{"formula": "amorphous InGaZnO4 surface at a coverage of 6.9 OH per nm²", "case": "surface Ga atom (bonded to 5 O; 4.4 Å below the adsorbate-free surface's top heavy atom) beside reacted GaCl3 (split into Cl2Ga (on O) and Cl (on Zn)), surface coverage 0.86 nm⁻²", "xc": "PBEsol ΔSCF on r2SCAN+rVV10 geometries", "remark": "its lab check passed, but had no case like this; one small patch, and a learned potential made the glass; the surface is metastable, as it has a lower form; its calibration, in a metal, may not carry over; other products may be lower", "Ga 2p3/2 core ionization energy (relative to the vacuum level of the surface with no adsorbate, calibrated using one experimental peak) [eV]": 1121.68}